Calculated properties

Calculations on Cs4Ag3F10 [I4/mmm] with r²SCAN yield a states at the Fermi level per eV per atom of its element (Ag 4d) of 0.72 and a states at the Fermi level per eV per atom of its element (F 2p) of 0.17.
With r²SCAN, we obtain for CoScB4 [Pbam] an interband ε2 (0.5 eV) of 47, an interband ε2 (0.75 eV) of 33, an interband ε2 (1 eV) of 29, an interband ε2 (1.25 eV) of 19, an interband ε2 (1.5 eV) of 15 and an interband ε2 (2 eV) of 15.
Calculations on BeBa2As2 [Ibam] with r²SCAN+rVV10 yield a hole mass (along c) of 0.18 m_e, a hole mass (along a) of 1.4 m_e and a hole mass (along b) of 40 m_e.
With r²SCAN+rVV10, we obtain for UCu2Na2Te4 [C2/m] a mean Bader charge (Na) of 0.86 e, a mean Bader charge (Cu) of 0.19 e, a mean Bader charge (U) of 1.70 e and a mean Bader charge (Te) of -0.95 e.